CuScS2 (P3m1) was studied in r2SCAN+D4, averaged at 300 K, where its direction-averaged hole mass equals 0.77 m_0.